{"compound": "Mo₂RhCu", "space_group": "Pmmm", "system": "with the lattice vectors of Mo₂RhPt", "method": "r2SCAN", "mean NN distance [angstrom]": 2.699, "average of the 12 shortest interatomic distances from the Cu site [angstrom]": 2.752}
{"compound": "Hg₆Se₂Te₃S", "space_group": "C2", "method": "PBEsol", "remark": "doubtful", "mean NN distance [angstrom]": 2.585, "unit-cell parameter a [angstrom]": 7.328, "b-axis lattice constant [angstrom]": 12.90, "c-axis lattice parameter [angstrom]": 7.525, "lattice parameter β (conventional cell) [deg]": 116.3, "average of the 6 shortest interatomic distances from the Hg site [angstrom]": 3.008}